Computed values

Crystal  Space group  Case  Functional  Remark  Result
BeZnS2  I-42d  neutral S vacancy, 32-atom cell, from the pure elements  DFT-PBEsol  -  defect formation energy 3.8 eV
Zn₄S₂SeTe  #156  neutral S-site vacancy (site 1 of 4), 48-atom cell, from the pure elements  DFT-HSE06  doubtful: it includes the strain energy of another functional's geometry  defect formation energy 3.7 eV
ordered Sn₀.₁Ge₀.₉  #119  neutral Ge-site vacancy (site 1 of 5), 30-atom cell, Ge-rich  PET-OMat-S (machine-learned potential)  -  defect formation energy 2.4 eV
Sc₃Pd₂In₄  #174  neutral Pd-on-Sc antisite, 27-atom cell  HSEsol  -  DOS near EF (about ±0.4 eV) 0.350 states/eV per atom
Nb₃Mo₄  #148  substitutional Ta impurity at the Nb site, 1 in 12  DFT-r2SCAN  -  substitution energy E_sub -0.1 eV
PoSe₃  #229  -  WC  -  formation energy per atom 0.1 eV per atom
CsIF(110) slab  #139  6.2 Å film  SevenNet-l3i5+D3(BJ) (machine-learned potential)  -  specific surface energy 0.1 J/m^2
YCu₄Al₂  #139  substitutional Ni impurity at the Cu site, 1 in 16  DFT-HSE06  -  DOS near EF (about ±0.4 eV) 0.323 states/eV per atom